Simulation summary

r2SCAN+rVV10 run on Cu(C4H4N2)(SCN) in No. 4, small electron polaron finished: E_trap = 0.25 eV, level position below the CBM = 0.60 eV, structural distortion energy ΔE_dist = 0.35 eV
r2SCAN+rVV10 run on CdInSbTe in R3m, self-trapped hole (remark: no self-trapped carrier was found) finished: E_trap = 0.00 eV
r2SCAN run on Sr2TiO(PO4)2 in No. 9, self-trapped hole polaron finished: E_trap = 0.93 eV, energy level above the valence band maximum = 2.31 eV, structural distortion energy ΔE_dist = 1.38 eV
r2SCAN run on KSrCoH6 in No. 216, small electron polaron (remark: no self-trapped carrier was found) finished: E_trap = 0.00 eV
r2SCAN run on Cu8SiSe6 in Pmn21, self-trapped hole (remark: By its imaginary polar vibration the perfect crystal would distort at 0 K, and these numbers are for the undistorted form; no self-trapped carrier was found) finished: E_trap = 0.00 eV
r2SCAN+rVV10 run on CuP10 in No. 2, small electron polaron (remark: no self-trapped carrier was found) finished: E_trap = 0.00 eV
r2SCAN+rVV10 run on bismuth oxide iodate in No. 29, self-trapped hole polaron finished: E_trap = 0.35 eV, energy level above the valence band maximum = 0.95 eV, structural distortion energy ΔE_dist = 0.60 eV, activation energy for hopping = 0.08 eV
r2SCAN run on Sr3Mg2Cu2As4 in No. 164, self-trapped hole polaron (remark: no self-trapped carrier was found) finished: E_trap = 0.00 eV
r2SCAN+rVV10 run on GeS2 in P42/nmc, self-trapped hole (remark: no self-trapped carrier was found) finished: E_trap = 0.00 eV
r2SCAN run on Ag2BiSbSe4 in No. 74, small electron polaron (remark: no self-trapped carrier was found) finished: E_trap = 0.00 eV
r2SCAN run on NaBaPdH3 in P63/mmc, self-trapped hole (remark: no self-trapped carrier was found) finished: E_trap = 0.00 eV
r2SCAN+rVV10 run on bismuth telluride iodide in No. 11, small electron polaron (remark: no self-trapped carrier was found) finished: E_trap = 0.00 eV